First-principles data

At the DFT (r2SCAN) level, Ba$_{2}$GaNbO$_{6}$ (barium gallium niobium oxide) (space group No. 225) shows a highest polar longitudinal frequency of 678 cm-1. At the DFT (r2SCAN) level, Lu$_{2}$O$_{2}$(O$_{2}$) (space group No. 12) (T/K = 300) shows a median free path (heat carriers) of 69 nm, a median speed (heat carriers) of 2.7 km/s and a median lifetime (heat carriers) of 23 ps. At the DFT (r2SCAN) level, Fe$_{3}$Co intermetallic (space group No. 123) shows a rms displacement at 298 K (Fe, c) of 0.060 Å, a rms displacement at 298 K (Fe, perpendicular to c) of 0.060 Å, a rms displacement at 298 K (Co, c) of 0.059 Å and a rms displacement at 298 K (Co, perpendicular to c) of 0.059 Å. At the r2SCAN+U level, h-MnScO$_{3}$ (T/K = 600) shows a frequency below which heat is carried in 100 nm grains (50%) of 99 cm-1 and a frequency below which heat is carried in 100 nm grains (90%) of 266 cm-1.